First-principles data

mBEEF run on Ga3NPAs [Imm2], (010) surface, 3.7 Å film finished: conduction band minimum below the vacuum level = 4.21 eV
HSE06+D3 run on TaO2I [Cmcm], sheet, 2 layers finished: conduction band minimum below the vacuum level = 4.57 eV
DFT-HSE06 run on tetragonal Cs2VCl4Br2(100) [I4/mmm, #139], 11.0 Å thick film finished: conduction band minimum below the vacuum level = 5.30 eV
DFT-PBEsol run on orthorhombic LaCuO3(010) [Pbcm, #57], 19.0 Å thick film finished: conduction band minimum below the vacuum level = 4.17 eV
DFT-PBEsol run on tetragonal NaBaAgSnSe4(100) [I-4, #82], 11.1 Å thick film finished: conduction band minimum below the vacuum level = 4.18 eV
DFT-r2SCAN run on tetragonal GaAl4As4Sb(100) [I-4m2, #119], 6.1 Å thick film finished: conduction band minimum below the vacuum level = 4.93 eV
DFT-HSE06 run on tetragonal Cd4SnSe5(100) [I4/mmm, #139], 4.0 Å thick film finished: conduction band minimum below the vacuum level = 3.69 eV
rMS-RPBEl run on Ag2HgGeS3Se [Cm], (010) surface, 15.9 Å film finished: conduction band minimum below the vacuum level = 4.90 eV
DFT-PBEsol run on NbO2I, 2D sheet finished: conduction band minimum below the vacuum level = 4.85 eV
rVV10 run on monoclinic TiSnS3Se [Pm, #6], 2D sheet, 1 ML (remark: doubtful) finished: conduction band minimum below the vacuum level = 5.67 eV
r²SCAN+rVV10 run on monoclinic HfTiS4 [C2/m, #12], 2D sheet, 3-layer slab finished: conduction band minimum below the vacuum level = 5.78 eV
WC run on rhombohedral Ga2Al2BAs5(11-20) [R3m, #160], 3.9 Å thick film finished: conduction band minimum below the vacuum level = 3.65 eV